Computed values

DFT (LDA) predicts that a two-dimensional structure of TiSSe has a D(E) averaged from about 0.2 eV below to about 0.2 eV above E$_{F}$ of 0.281 states/eV per atom.
DFT (LDA) gives AlGaP$_{2}$O$_{8}$ [No. 5] (superlattice, 2/2 stacking) a harmonic average of the effective mass of holes over crystal directions of 2.977 m_0.
mBJ predicts that ordered Al$_{0.5}$Ga$_{0.5}$N [No. 156] (superlattice, 4/4 stacking) has a calculated energy band gap of 3.49 eV.
rSCAN gives a two-dimensional structure of NbSSe a D(E) averaged from about 0.2 eV below to about 0.2 eV above E$_{F}$ of 0.886 states/eV per atom.
DFT (r2SCAN) predicts that InGaPAs [No. 115] (superlattice, 2/2 stacking) has an electron effective mass m* of 0.06 m_0.
DFT-PBE predicts that K$_{2}$PtSeS [No. 59] (superlattice, 2/2 stacking) has an electron effective mass m* of 0.49 m_0.
Stillinger-Weber (force field) gives ordered ZnS$_{0.5}$Te$_{0.5}$ [No. 115] a volume of 24.2 Å³/atom.
DFT-PBEsol predicts that FeB-type TiSi [Pnma] has a volume of 14.5 Å³/atom.
MACE-MPA-0 (machine-learned potential) predicts that ZrAlFe$_{4}$ [No. 51] (superlattice, 2/2 stacking) has a volume of 13.6 Å³/atom.
rSCAN gives CoNi2Cu [P3m1] a net magnetization of 0.76 μB per atom.
optB88-vdW gives W2S3Se [P3m1] a calculated energy band gap of 0.82 eV.
DFT (LDA) predicts that a two-dimensional structure of SnSiCS (bilayer, 180° twist, Sn on top of S) (remark: doubtful) has an ionisation energy of 3.63 eV.
DFT (LDA) predicts that a two-dimensional structure of vanadium disulfide has a net magnetization of 0.00 μB per atom.
HSE06+D3(BJ) predicts that a two-dimensional structure of tin disulfide has a calculated minimum vertical band gap of 2.719 eV.
DFT-PBE predicts that TaNbCN [No. 156] (superlattice, 2/2 stacking) has a D$_{calc}$ of 11.06 g/cm^3, a ⟨d$_{NN}$⟩ of 2.233 Å, an a-axis lattice constant of 3.007 Å, a unit-cell edge length c of 11.50 Å, an average nearest-neighbor distance around N (CN = 6) of 2.258 Å and an average nearest-neighbor distance around C (CN = 6) of 2.251 Å.
DFT-PBEsol gives LaYAl2O6 [R32] (1 + 1 superlattice) (remark: doubtful) an electron effective mass m* of 1.25 m_0.
DFT-PBE gives CoPdPtNi$_{2}$ [No. 7] (superlattice, 2/2 stacking) a net magnetization of 0.74 μB per atom.
PET-MAD-S 1.6 (machine-learned potential) predicts that TiNbSi$_{2}$ [No. 71] has a volume of 15.1 Å³/atom.
DFT-PBE predicts that a sheet of C (two layers, parallel, C over a hollow) (remark: doubtful) has a WF of 4.29 eV.
DFT-PBE predicts that CsSnClI$_{2}$ [No. 123] has a volume of 45.0 Å³/atom.
hybrid DFT (HSE06) gives a two-dimensional structure of MoSSe (180°-twisted bilayer with S in the hollow position) a calculated energy band gap of 1.44 eV.
DFT-PBEsol gives WTiIr$_{2}$ [No. 25] a D(E) averaged from about 0.4 eV below to about 0.4 eV above E$_{F}$ of 0.912 states/eV per atom.
PET-OMAD-S (machine-learned potential) predicts that Al2AsP [Pmmm] (3 + 3 superlattice) has a volume of 17.0 Å³/atom.
vdW-DF-C09 predicts that LaCoNiGe$_{2}$ [No. 123] (superlattice, 2/2 stacking) (remark: doubtful) has a net magnetization of 0.10 μB per atom.